Calculated properties

| Formula | System | Theory | Remark | Result |
|---|---|---|---|---|
| OH-terminated α-cristobalite SiO2(101) with 4.9 single Si-OH groups per nm² | band of the symmetric Si-C stretch of CH3 bonded to Si (mixed with the symmetric Si-O stretch of O bonded to two Si; one mode per cell) at the reacting site before the step O-SiMe3* + WF6 → O-WF5* + SiMe3F (earlier: SiMe3(NMe2) binds at O-H and loses NMe2 as HNMe2), cell area 1.6 nm² | r2SCAN+rVV10 | such values missed their lab check in r2SCAN+rVV10; less sure, as it couples to atoms that were held | harmonic wavenumber 600 cm-1; harmonic wavenumber with D in place of H 545 cm-1 |
| amorphous In-Ga-Zn-O (In:Ga:Zn = 1:4:1) | O atom (neighbours Ga at 1.80 Å (which has 4 O), Zn at 1.91 Å (4 O), In at 2.39 Å (5 O)), undefected host, quenched structure no. 8, broadening width 1 eV, energies corrected to reproduce the experimental peak in ZnO | r2SCAN with a full core hole | such values missed their lab check; a learned potential made the glass | peak energy of the O K-edge absorption (5th of 5 peaks) 545.5 eV |
| XeF2 adsorbed on GaN(0001) with NH2 on 3/4 of the top Ga atoms and NH3 on the remaining 1/4 | coverage 0.95 per nm², reacted: split into Xe (unbound) and 2 × F (unbound), 2 Xe-F bonds opened | r2SCAN+rVV10 | not checked against measurements; the slab has an unscreened polarization field; other products may be lower | reactive adsorption energy from the gas (negative if exothermic) -3.26 eV |
| gas-phase dissociative ionization e⁻ + LaCp2(SiH3) → LaCp(SiH3) + Cp⁺ + 2 e⁻ | - | B2GP-PLYP-D3(BJ)//ωB97X-D3(BJ) | not checked against measurements | thermochemical threshold energy at 0 K 12.82 eV |
| reaction Cu(hfac)(cod)* → Cu(cod)* + hfac* on Al-terminated θ-CuAl2(001) precovered with 1.6 hfac per nm² | 1.83 nm² cell, cod: 1,5-cyclooctadiene, hfac: hexafluoroacetylacetonate | harmonic transition-state theory on optB88-vdW//rev-vdW-DF2 | the same calculation in rev-vdW-DF2 missed its lab check on clean surfaces' barriers; the barrier may be far too high, as the path may not begin at the reactant's lowest pose; the surface itself rearranges; the layer rearranges into a higher form than its reference, and a lower one may exist; may be too fast, as any rise to the separated fragments isn't counted | log10 of the reaction probability per collision from the gas (300 °C, if the layer doesn't block it) 0.0 |
| oxygen vacancy with 2 incorporated hydrogen atoms near the interface of amorphous HfO2 on amorphous InGa3Zn2O8 | 0.7 Å from interface 1 on the amorphous InGa3Zn2O8 side | r2SCAN meta-GGA | one site in one model; a nearby site is lower; a lower state of another sort isn't counted; a lower structure may be missing; the passivant doesn't stay bonded at the defect; not checked against measurements | binding energy (positive if bound) relative to 2 free H atoms (charge +2 before and after) 5.43 eV |
| wurtzite aluminum nitride | Ag substitutional on Al (AgAl), total magnetic moment 1 μB for q = -1 and 0 μB for q = -2 | DD-r2SCAN | the carrier changes its orbital on the way; from an extrapolated curve; such barriers missed their lab check, and real ones can be far lower | classical capture barrier from the configuration-coordinate curves (hole capture at charge -2) 1.62 eV |
| β-Si3N4(0001) with 6.0 NH2 and 6.0 NH per nm² | reaction NH2* + aniline → NHPh* + NH3 (surface group's replacement), 1.50 nm² cell | RPBE//r2SCAN+rVV10 | not checked against measurements | activation barrier (from the adsorbed state) 2.57 eV; transition-state energy (relative to the separated reactants) 2.73 eV; reverse barrier (from the adsorbed products) 1.76 eV; overall barrier (largest rise from any state to a later one, desorption included) 2.73 eV |